## CrBr$_{2}$Cl, 2D sheet
SevenNet-l3i5 (machine-learned potential) results
remark: doubtful: the cell and its end members may not have kept one structure
ΔE$_{mix}$ vs. isostructural 2D CrCl$_{3}$ and 2D CrBr$_{3}$: 7.246 meV/atom

## ordered Sn$_{0.375}$Si$_{0.625}$ (Cmm2, no. 35), neutral Sn vacancy ($\mathrm{V_{Sn}}$) (next to 3 Si and 1 Sn), 32 atoms/cell
DFT-r2SCAN results
avg. 1NN radial relaxation around the defect (+ outward, − inward): -0.369 Å
max. displacement of host atoms: 0.716 Å

## α-quartz BeF$_{2}$, (0001)-oriented surface, 5.3 Å thick film
DFT-PBE results
ionization potential (IP): 9.60 eV

## Au$_{5}$CuSn$_{6}$ (C2/m, no. 12), Ag incorporated on the Au sublattice ($\mathrm{Ag_{Au}}$) (site 1 of 3), 1 of 15 replaced
PET-OMAD-S (machine-learned potential) results
ΔE$_{sub}$: 0.44 eV

## Ta (Im-3m), (110) surface, 11.6 Å film
r2SCAN+rVV10 results
D(E) averaged from about 0.2 eV below to about 0.2 eV above E$_{F}$: 1.252 states/eV per atom

## monoclinic KO$_{3}$Cl (P2$_{1}$/m, no. 11), (010)-oriented surface, 5.6 Å thick film
SevenNet-l3i5 (machine-learned potential) results
surface energy γ: 0.17 J m⁻²

## GeSiCSn (Pm, no. 6)
DFT-PBE results
D(E) averaged from about 0.4 eV below to about 0.4 eV above E$_{F}$: 0.105 states/eV per atom

## ordered MgGe$_{0.5}$Si$_{0.5}$O$_{3}$ (R3, no. 146), neutral Ge vacancy ($\mathrm{V_{Ge}}$), 40 atoms/cell
DFT-PBEsol results
avg. 1NN radial relaxation around the defect (+ outward, − inward): 0.192 Å
max. displacement of host atoms: 0.324 Å

## cubic RbBH$_{4}$ (F-43m, no. 216), (001)-oriented surface, 7.0 Å thick film
PBE+D3 results
EA: 0.99 eV

## Mg4H2O5 (P-3m1), sheet, 1 layer
r2SCAN+rVV10 results
calculated band-gap energy: 3.29 eV

## chromatite (CaCrO$_{4}$), (110)-oriented surface, 7.8 Å thick film
B3LYP results
remark: doubtful
EA: 4.79 eV

## BC2N (P2221)
MS2 results
remark: doubtful: it includes the strain energy of another functional's geometry
formation enthalpy: -0.21 eV atom⁻¹

## ZrSiC2 (Cm)
PET-MAD-S 1.6 (machine-learned potential) results
K$_{0}$: 168 GPa

## Al$_{2}$CS (R3m, no. 160), (11-20)-oriented surface, 5.1 Å thick film
DFT-PBEsol results
D(E) averaged from about 0.2 eV below to about 0.2 eV above E$_{F}$: 0.239 states/eV per atom

## Ti$_{3}$MoN$_{2}$ (Imm2, no. 44), (010)-oriented surface, 4.1 Å thick film
DFT-PBEsol results
surface energy γ: 2.05 J m⁻²

## ordered Al$_{0.75}$In$_{0.25}$ (I4/mmm, no. 139), neutral In vacancy ($\mathrm{V_{In}}$), 36 atoms/cell
DFT-r2SCAN results
D(E) averaged from about 0.4 eV below to about 0.4 eV above E$_{F}$: 0.428 states/eV per atom

## HfMo (Cmmm), (010) surface, 9.8 Å film
optB86b-vdW results
remark: doubtful: it includes the strain energy of another functional's geometry
surface energy γ: 1.91 J m⁻²

## Ta$_{5}$AuS (F-43m, no. 216), P incorporated on the S sublattice ($\mathrm{P_{S}}$), 1 of 4 replaced
DFT-PBE results
D(E) averaged from about 0.4 eV below to about 0.4 eV above E$_{F}$: 0.585 states/eV per atom

## ordered Ba$_{0.5}$Sr$_{0.5}$RuO$_{3}$ (Imm2, no. 44)
DFT-PBE results
D(E) averaged from about 0.4 eV below to about 0.4 eV above E$_{F}$: 0.491 states/eV per atom
spin polarisation of the electronic states near the Fermi level: -24.48 %
maximum local spin moment: 1.331 μB

## ScTaPt2 (Amm2), (010) surface, 4.4 Å film
DFT-PBEsol results
mean nearest-neighbour (NN) spacing: 2.603 Å
slab thickness d between the centres of the outermost atoms: 3.013 Å
minimum interatomic distance: 2.486 Å

## ordered La$_{3}$AgSi$_{0.5}$Ge$_{0.5}$S$_{7}$ (P3, no. 143)
DFT-r2SCAN results
formation enthalpy: -1.83 eV atom⁻¹

## C2Si (P3m1)
PW91 results
remark: doubtful: it includes the strain energy of another functional's geometry
formation enthalpy: 0.24 eV atom⁻¹

## YFe$_{2}$Si$_{2}$ (I4/mmm, no. 139), Pt incorporated on the Fe sublattice ($\mathrm{Pt_{Fe}}$), 1 of 10 replaced
DFT-PBEsol results
D(E) averaged from about 0.4 eV below to about 0.4 eV above E$_{F}$: 0.730 states/eV per atom

## ordered AlAs$_{0.25}$Sb$_{0.75}$ (Amm2, no. 38)
DFT-r2SCAN results
formation enthalpy: -0.33 eV atom⁻¹